First-principles data

Compound & Symmetry & Functional & Pt–Ga nearest-neighbor distance [Å] & Smallest gallium–gallium separation d_min [Å] & Zr–Ga nearest-neighbor distance [Å] \\
\hline
Zr3PtGa3 & C2/m & DFT-r2SCAN & 2.49 & 2.52 & 2.82 \\